{"compound": "Cs2AuO4", "space_group": "I4/mmm", "method": "PBE", "average DOS within approximately ±0.2 eV of the Fermi level [states/eV per atom]": 1.741}